First-principles data

Calculations on C6Ge6Si3Sn in #6 (-1% (001) biaxial strain) with r²SCAN0 yield a computed band gap of 1.68 eV.

Calculations on Co2IrNi8 in #12 (-3% axial strain in the [010] direction) with BEEF-vdW yield a computed band gap of 0.00 eV.

Calculations on LaPd6Zr in #123 (+1.5% axial strain in the [100] direction) with DFT-r2SCAN yield a DOS near E_F (about ±0.2 eV) of 0.184 states/eV per atom, a strain energy per atom of 1.938 meV atom⁻¹ and a uniaxial stress σ (positive in tension) of 2.386 GPa.

With DFT-HSE06, we obtain for CrIr2Sn in Fm-3m a DOS near E_F (about ±0.2 eV) of 0.385 states/eV per atom, a DOS spin polarization near E_F of 86.19 % and a maximum site-projected spin moment of 3.413 Bohr magnetons.